TiTaO4 in Cmmm, at 10 GPa | GGA-PBEsol | near-Fermi-level density of states (DOS, window half-width ≈ 0.2 eV) 0.577 states/eV per atom | maximum site-projected spin moment 0.000 Bohr magnetons | spin polarization P close to the Fermi level 7.91 %
cubic Au$_{3}$In in No. 221 | GGA-PBEsol | near-Fermi-level density of states (DOS, window half-width ≈ 0.2 eV) 0.314 states/eV per atom | relative energy vs. the P$\bar{3}$m1 polymorph -108.9 meV/atom
molybdenum (Mo) | LDA+SOC | near-Fermi-level density of states (DOS, window half-width ≈ 0.2 eV) 0.633 states/eV per atom | average v$_{F}$ 7.699 10⁵ m/s
trigonal Sn$_{2}$SSe$_{2}$Te in No. 156 | r2SCAN+rVV10 | near-Fermi-level density of states (DOS, window half-width ≈ 0.2 eV) 0.516 states/eV per atom
rock-salt lutetium monosulfide in No. 225 | rSCAN | near-Fermi-level density of states (DOS, window half-width ≈ 0.2 eV) 0.407 states/eV per atom | average v$_{F}$ 9.603 10⁵ m/s
epsilon-tantalum nitride in No. 189 | GGA-PBE | near-Fermi-level density of states (DOS, window half-width ≈ 0.2 eV) 0.099 states/eV per atom | isotropically averaged Drude plasma energy 3.195 eV | Drude ħω_p (ab-plane component) 3.193 eV | bare c-axis plasma frequency ω$_{p}$,c 3.197 eV | bulk resistivity × MFP, directional mean 34.96 10⁻¹⁶ Ω m² | (ρλ)_ab 33.79 10⁻¹⁶ Ω m²
tetragonal Co$_{3}$Pt$_{2}$Ni$_{3}$ in No. 115, ε$_{biax}$ = -1.6% in the (001) plane | LDA | near-Fermi-level density of states (DOS, window half-width ≈ 0.2 eV) 1.314 states/eV per atom | spin polarization P close to the Fermi level -45.04 % | maximum site-projected spin moment 1.548 Bohr magnetons | total energy per atom referenced to zero strain 5.762 meV/atom | mean biaxial stress (tension positive) -5.604 GPa
tetragonal BaCuNiAs$_{2}$ in No. 119 | GGA-PBE | near-Fermi-level density of states (DOS, window half-width ≈ 0.2 eV) 0.587 states/eV per atom